Calculated properties

hexagonal MgNi6As3P (P-6m2, No. 187) by MACE-MPA-0 (machine-learned potential) -> shear modulus (Hill average) 32.33 GPa, Young's modulus (Hill average) 89.97 GPa, elastic constant C11 197.3 GPa, elastic constant C12 124.7 GPa, elastic constant C13 107.5 GPa, elastic constant C33 175.8 GPa
orthorhombic Sr2ZnPAs (Cmc21, No. 36), (1 0 0) slab, 6.3 Å thick layer by GGA-PBEsol -> ionization energy 3.60 eV
triclinic Na3Sr3La3O2F16 (P1, No. 1), short dopant–dopant distance by GGA-PBEsol -> interaction energy of the pair (negative for attraction) -2.458 eV
W6Ag (C2/m), (110) surface, 8.1 Å film by r²SCAN -> surface energy 3.44 J/m²